First-principles data

Within DFT-r2SCAN, ErCoGe [Pnma, No. 62] (remark: 4f moments left out) is found to have a largest atomic magnetic moment of 1.21 Bohr magnetons, a magnetic polarization J of 0.00 T, a Fermi-level spin polarization magnitude of 0.00 % and an energy advantage of parallel spin alignment over the best alternative arrangement of -68 meV per magnetic atom.